Calculated properties

LAK predicts that Pt2SnSiS2 (space group P21, #4) (remark: doubtful: it includes the strain energy of another functional's geometry) has an E_f of -0.7 eV per atom.
PET-MAD-S 1.6 (machine-learned potential) gives NaLi3Be2TeS3 (space group Cm, #8) an E_f of -1.2 eV per atom.
hybrid DFT (HSE06) gives Zr3CoAu5Al3 (space group Imm2, #44) an E_f of -0.5 eV per atom.
MACE-MPA-0 (machine-learned potential) gives CrIr5 (space group Cmmm, #65) an E_f of -0.1 eV per atom.
r2SCAN-L gives Ir3Ga2Al (space group P4/mmm, #123) an E_f of -0.6 eV per atom.
BLYP gives Y4ZnGe3 (space group P4/mmm) an E_f of -0.5 eV per atom.
hybrid DFT (HSE06) gives Rb2ZrI6 (space group Fm-3m) an E_f of -1.4 eV per atom.
DFT (PBEsol) gives BaMg2As2 (space group I4/mmm) an E_f of -0.9 eV per atom.